{"formula": "Pd5Se8", "sg": "#119", "case": "neutral missing Se atom (VSe) (3-fold site), supercell of 26 atoms, under palladium-rich conditions", "xc": "DFT-LDA", "remark": "doubtful: it includes the strain energy of another functional's geometry", "formation energy [eV]": 0.9}
{"formula": "Tl4ZrTe4", "sg": "C2/m", "case": "neutral Tl vacancy (5-fold site), 27-atom cell, from the pure elements", "xc": "GGA-PBEsol", "formation energy [eV]": 0.9}
{"formula": "Sn3ZnAg4Sr2", "sg": "#115", "case": "neutral missing Ag atom (VAg) (site 3 of 3), 30-atom host supercell, chemical potentials taken from the elemental phases", "xc": "PET-OMat-S (machine-learned potential)", "formation energy [eV]": 0.4}
{"formula": "ZrCoC", "sg": "P-62m", "case": "neutral C interstitial, 27-atom cell, from the pure elements", "xc": "r²SCAN+rVV10", "remark": "doubtful: it includes the strain energy of another functional's geometry", "formation energy [eV]": 0.1}
{"formula": "Al3Ga3N5As", "sg": "#156", "case": "neutral F interstitial defect (F_i), 48-atom host supercell, chemical potentials taken from the elemental phases", "xc": "SevenNet-0 (machine-learned potential)", "formation energy [eV]": -2.8}
{"formula": "SnSrF6", "sg": "#149", "case": "neutral Li interstitial defect (Li_i), 24-atom host supercell, chemical potentials taken from the elemental phases", "xc": "GGA-PBEsol", "formation energy [eV]": -1.3}
{"formula": "Pb3Zr5Se", "sg": "#193", "case": "neutral antisite Zr on the Pb sublattice (ZrPb), 36-atom host supercell, chemical potentials taken from the elemental phases", "xc": "GGA-PBEsol", "formation energy [eV]": 1.7}
{"formula": "Co4RhNb", "sg": "#216", "case": "neutral missing Co atom (VCo), 24-atom host supercell, chemical potentials taken from the elemental phases", "xc": "GGA-PBEsol", "formation energy [eV]": 1.3}
{"formula": "In4Se3S", "sg": "P-3m1", "case": "neutral Se vacancy (site 2 of 3), 48-atom cell, from the pure elements", "xc": "rVV10", "formation energy [eV]": 2.0}
{"formula": "Cr3V2", "sg": "#139", "case": "neutral missing Cr atom (Va_Cr) (14-fold site), supercell of 25 atoms, under vanadium-rich conditions", "xc": "HSE06 hybrid DFT", "remark": "doubtful: it includes the strain energy of another functional's geometry", "formation energy [eV]": 3.5}
{"formula": "Bi2Sn2KRb", "sg": "#156", "case": "neutral Bi self-interstitial (Bi_i), 24-atom host supercell, chemical potentials taken from the elemental phases", "xc": "WC", "remark": "doubtful: it includes the strain energy of another functional's geometry", "formation energy [eV]": 1.0}
{"formula": "Al2Ga5As2Sb5", "sg": "#1", "case": "neutral antisite As on the Sb sublattice (AsSb) (site 2 of 5), 28-atom host supercell, chemical potentials taken from the elemental phases", "xc": "r2SCAN meta-GGA", "formation energy [eV]": -0.4}
{"formula": "SnGaAg14", "sg": "#38", "case": "neutral missing Ag atom (VAg) (site 2 of 7), 32-atom host supercell, chemical potentials taken from the elemental phases", "xc": "SevenNet-l3i5 (machine-learned potential)", "formation energy [eV]": 0.8}
{"formula": "InCu4Mn", "sg": "#186", "case": "neutral antisite Mn on the In sublattice (MnIn), 36-atom host supercell, chemical potentials taken from the elemental phases", "xc": "GGA-PBEsol", "formation energy [eV]": 1.3}
{"formula": "GdCsS2", "sg": "#166", "case": "neutral missing Gd atom (VGd), 28-atom host supercell, chemical potentials taken from the elemental phases", "xc": "HSE06 hybrid DFT", "remark": "doubtful: it includes the strain energy of another functional's geometry", "formation energy [eV]": 11.1}
{"formula": "Al10CuNiMo4", "sg": "#47", "case": "neutral missing Mo atom (VMo) (site 2 of 3), 32-atom host supercell, chemical potentials taken from the elemental phases", "xc": "r²SCAN+rVV10", "formation energy [eV]": 2.2}
{"formula": "SnCdK2S4", "sg": "#5", "case": "neutral K self-interstitial (K_i), 32-atom host supercell, chemical potentials taken from the elemental phases", "xc": "BEEF-vdW", "remark": "doubtful: it includes the strain energy of another functional's geometry", "formation energy [eV]": 0.3}
{"formula": "tetragonal Rb2KNbO4", "sg": "No. 121", "case": "neutral rubidium antisite on the potassium site, 32-atom simulation cell, with respect to the elemental phases", "xc": "GGA-PBEsol", "formation energy [eV]": 0.0}
{"formula": "ScAlGe", "sg": "P4/nmm", "case": "neutral Sc interstitial, 24-atom cell, from the pure elements", "xc": "TM", "remark": "doubtful: it includes the strain energy of another functional's geometry", "formation energy [eV]": 4.5}
{"formula": "Fe3Pt2Ni3", "sg": "P4mm", "case": "neutral Pt vacancy (next to 8 Fe and 4 Ni), 32-atom cell, from the pure elements", "xc": "BEEF-vdW", "remark": "doubtful: it includes the strain energy of another functional's geometry", "formation energy [eV]": 2.3}
{"formula": "Cu2PdSe4", "sg": "#74", "case": "neutral antisite Cu on the Se sublattice (CuSe) (next to 2 Cu and 2 Pd), 28-atom host supercell, chemical potentials taken from the elemental phases", "xc": "r2SCAN meta-GGA", "formation energy [eV]": 1.6}
{"formula": "ordered Si0.5Sn0.5", "sg": "#156", "case": "neutral missing Sn atom (VSn) (site 3 of 4), supercell of 32 atoms, under tin-rich conditions", "xc": "DFT-LDA", "formation energy [eV]": 2.2}
{"formula": "PdTiTe4", "sg": "#164", "case": "neutral antisite Ti on the Pd sublattice (TiPd), 24-atom host supercell, chemical potentials taken from the elemental phases", "xc": "r2SCAN meta-GGA", "remark": "doubtful: it includes the strain energy of another functional's geometry", "formation energy [eV]": -1.0}
{"formula": "Mg14CuAl", "sg": "P-6m2", "case": "neutral Mg vacancy (next to 2 Al and 10 Mg), 48-atom cell, from the pure elements", "xc": "PET-OMAD-S (machine-learned potential)", "formation energy [eV]": 0.8}
{"formula": "Li4SSe", "sg": "P4/mmm", "case": "neutral S vacancy, 48-atom cell, from the pure elements", "xc": "MACE-MPA-0 (machine-learned potential)", "formation energy [eV]": 4.2}
{"formula": "PuSi2", "sg": "P6/mmm", "case": "neutral Si vacancy, 36-atom cell, Pu-rich", "xc": "GGA-PBEsol", "remark": "not the ground state", "formation energy [eV]": 0.0}
{"formula": "GaCuPdO4", "sg": "#74", "case": "neutral antisite Cu on the Pd sublattice (CuPd), 28-atom host supercell, chemical potentials taken from the elemental phases", "xc": "SevenNet-0+D3(BJ) (machine-learned potential)", "formation energy [eV]": -0.4}
{"formula": "Pt2IrZr", "sg": "#123", "case": "neutral N interstitial defect (N_i), 32-atom host supercell, chemical potentials taken from the elemental phases", "xc": "HSE06 hybrid DFT", "remark": "doubtful: it includes the strain energy of another functional's geometry", "formation energy [eV]": 2.1}
{"formula": "Pd9Nb2Y", "sg": "#139", "case": "neutral missing Pd atom (VPd) (site 4 of 4), 24-atom host supercell, chemical potentials taken from the elemental phases", "xc": "rMS-RPBEl", "remark": "doubtful: it includes the strain energy of another functional's geometry", "formation energy [eV]": 2.1}
{"formula": "NbTaO5", "sg": "#5", "case": "neutral missing Nb atom (VNb), 28-atom host supercell, chemical potentials taken from the elemental phases", "xc": "HSE06 hybrid DFT", "remark": "doubtful: it includes the strain energy of another functional's geometry", "formation energy [eV]": 13.5}
{"formula": "Pt3NiCuAl7", "sg": "Amm2", "case": "neutral Pt vacancy (next to 7 Al and 1 Ni), 24-atom cell, from the pure elements", "xc": "optB88-vdW", "remark": "doubtful: it includes the strain energy of another functional's geometry", "formation energy [eV]": 3.3}
{"formula": "CuY2Mg3", "sg": "#166", "case": "neutral missing Cu atom (VCu), 24-atom host supercell, chemical potentials taken from the elemental phases", "xc": "HSE06 hybrid DFT", "remark": "doubtful: it includes the strain energy of another functional's geometry", "formation energy [eV]": 1.2}